Computed values

1. SrAuAl2Ge (I4mm): PET-OMAD-S (machine-learned potential) volume 20.5 Å^3/atom
2. InAl2As3 (No. 44), under uniaxial strain of +2% in the [001] direction: DFT-PBEsol (remark: doubtful) static dielectric constant κ 13.4
3. α-Zn3P2 (P42/nmc), -1.2% uniaxial strain along [001]: DFT-PBEsol (remark: doubtful: the gap is so narrow that the bands may be inverted) me* 0.18 mₑ
4. Zr4HfTaMo2C8 (C2/m), -2% biaxial strain in the (001) plane: BEEF-vdW electronic DOS in a window of about ±0.4 eV centered on the Fermi energy 0.333 states/eV per atom
5. Cd5S2SeTe2 (I4mm): LAK formation energy from the elements -0.57 eV/atom
6. La4CuIn3 (No. 123): DFT (r2SCAN) electronic DOS in a window of about ±0.2 eV centered on the Fermi energy 0.820 states/eV per atom
7. Au5Co (No. 65): SevenNet-0 (machine-learned potential) volume 17.2 Å^3/atom
8. Al4Te3O3 (No. 8): DFT-PBEsol me* 0.30 mₑ
9. Zr8Au4Zn3Hg (No. 71): DFT (r2SCAN) electronic DOS in a window of about ±0.4 eV centered on the Fermi energy 0.881 states/eV per atom
10. Hf2VC2N (No. 44): PET-MAD-S 1.6 (machine-learned potential) volume 11.1 Å^3/atom
11. Pt5Zn3 (No. 65), under uniaxial strain of +2% in the [001] direction: DFT (r2SCAN) volume 14.6 Å^3/atom
12. TiPt2Se3Te3 (No. 156): PET-OMat-S (machine-learned potential) (remark: doubtful: it includes the strain energy of another functional's geometry) formation energy from the elements -0.54 eV/atom
13. In3B3N4P2 (No. 38): r2SCAN+D3(BJ) unit-cell edge length a 5.276 Å, cell parameter along the b axis 2.856 Å, unit-cell edge length c 24.48 Å, mass per unit volume 4.455 g/cm^3, average nearest-neighbor distance 1.722 Å, shortest N–X distance (X in the first shell) 1.376 Å
14. C10H10Br6IN2P (C2/m): DD-PBE0 calculated direct gap Eg,dir 2.590 eV
15. TaRuCoGa (No. 215): AM05 (remark: doubtful: it includes the strain energy of another functional's geometry) energy relative to the F-43m ordering -43.73 meV per atom
16. C4H9NSe3 (No. 19): r2SCAN+D3(BJ) volume 13.4 Å^3/atom